Simulation summary

Cu1 Pd2 Zn1 in I-4m2 by r2SCAN → volume 13.7 Å³ per atom
half-Heusler MgAuSn in F-43m by r2SCAN → width of the clear window above the lowest plasmon 0.00 eV, width of the hyperbolic range of photon energy 0.00 eV, chroma C* 41, lightness L* 58, redness a* 38, yellowness b* -16
C1 Ir1 Y1 in Pmmm by r2SCAN+rVV10 → energy of formation -0.59 eV per atom
Ca1 O6 Sr1 Te2 in P1 by r2SCAN → electronic permittivity by r2SCAN 3.58